Computed values

cuprite-type silver oxide, point defect F_O, doped with 12.5% fluorine by PBE => lattice constant a 4.865 Å, mean distance from the doped site to its 4 nearest neighbours 2.261 Å, change in volume per atom 3.311 %